DFT results

crystal	theory	remark	result
tetragonal BaTiO3 (100) covered by hexagonal CuScO2 (11-20)	r²SCAN+rVV10	-	work of separation per unit area 1.74 J/m2; smallest cross-interface atomic separation 1.92 Å; interfacial dipole energy -1.16 eV
A15 W (111) covered by rhombohedral PdCoO2 (0001)	r²SCAN+rVV10	-	work of separation per unit area 6.30 J/m2; smallest cross-interface atomic separation 2.52 Å; work function of PdCoO2 minus that of W 0.353 eV
cubic Cs2GeF6 (110) covered by cubic TiN (100)	r²SCAN+rVV10	this method failed a lab check: work of separation	work of separation per unit area 0.498 J/m2
cubic CaS (100) covered by tetragonal BiOCl (001)	r²SCAN+rVV10	-	work of separation per unit area 0.634 J/m2; smallest cross-interface atomic separation 2.78 Å; interfacial dipole energy 0.794 eV
t-ZrO2 (001) covered by monoclinic Al2O3 (100)	r²SCAN+rVV10	-	work of separation per unit area 0.446 J/m2; smallest cross-interface atomic separation 2.03 Å; interfacial dipole energy 0.597 eV
tetragonal Nb3Si2 (100) covered by hexagonal AlB2 (10-12)	r²SCAN+rVV10	-	work of separation per unit area 3.49 J/m2; smallest cross-interface atomic separation 2.04 Å; work function of AlB2 minus that of Nb3Si2 1.64 eV
orthorhombic LaGaO3 (100) covered by cubic Co2MnSi (110)	r²SCAN+rVV10	this method failed a lab check: work of separation	work of separation per unit area 1.58 J/m2
P21/m ZrS3(001) on F-43m CdTe(110)	r²SCAN+rVV10	-	work of separation per unit area 0.200 J/m2; smallest cross-interface atomic separation 3.73 Å; interfacial dipole energy -0.0471 eV